First-principles data

YTi2N3 [P-3m1], on the lattice of YHf2N3 / r2SCAN / mean distance to the nearest neighbour 2.286 Å / mean distance from the Ti site to its 6 nearest neighbours 2.255 Å
CGeSi$_3$ [R3m] / HSE06 / computed band gap 0.00 eV
Mo$_2$IrZn [P4/mmm] / PBEsol / elastic constant C13 213.6 GPa / elastic constant C33 351.9 GPa / elastic constant C44 99.20 GPa / Poisson's ratio (Hill average) 0.380
CsRbPb$_2$Cl$_6$ [Pmn2$_1$] / PET-OMat-S+D3(BJ) (machine-learned potential) / formation energy -1.79 eV/atom
Pb$_2$Sn$_2$MgTe$_5$ [R3m] / r2SCAN+SOC / formation energy -0.45 eV/atom
Hg$_4$SSe$_2$Te [Pmm2] / PBEsol / shear modulus (Hill average) 14.44 GPa / Young's modulus (Hill average) 39.51 GPa / Poisson's ratio (Hill average) 0.368 / longitudinal speed of sound in a polycrystal 2.951 km/s / transverse speed of sound in a polycrystal 1.347 km/s / elastic Debye temperature 146.8 K
Ca$_3$PdAg$_2$ [P4/mmm] / PBEsol (remark: doubtful) / density of states within about 0.2 eV of the Fermi level 0.514 states/eV per atom
TlAuI$_2$ [C2/m], [001] axis strained uniaxially by -1% / DD-r2SCANH / computed band gap 2.91 eV